compound, space group, system, theory, result
La6Sn2C, Fm-3m, face: (1 0 0), DFT (r2SCAN), weighted surface energy of the Wulff shape 0.72 J/m2; flatness of the equilibrium crystal shape 1; elongation of the Wulff shape 1; formation energy E_f of 5 nm NPs -0.408 eV atom⁻¹; A({100})/A_total from the Wulff construction 15 %
monoclinic lanthanum sesquioxide, C2/m, -, DFT (r2SCAN), weighted surface energy of the Wulff shape 0.37 J/m2; largest {hkl} Wulff area fraction 63 %; flatness of the equilibrium crystal shape 4.33; elongation of the Wulff shape 1.04; sphericity of the Wulff shape 0.64; formation energy E_f of 5 nm NPs -3.492 eV atom⁻¹
tetragonal Rb2Mg17Te18, P-4m2, -, r2SCAN+rVV10, weighted surface energy of the Wulff shape 0.32 J/m2; largest {hkl} Wulff area fraction 54 %; flatness of the equilibrium crystal shape 2.42; elongation of the Wulff shape 1; sphericity of the Wulff shape 0.75; formation energy E_f of 5 nm NPs -0.930 eV atom⁻¹
hexagonal Sr3GaN3, P63/m, -, DFT (r2SCAN), weighted surface energy of the Wulff shape 0.81 J/m2; flatness of the equilibrium crystal shape 1.41; elongation of the Wulff shape 1; sphericity of the Wulff shape 0.92; formation energy E_f of 5 nm NPs -0.677 eV atom⁻¹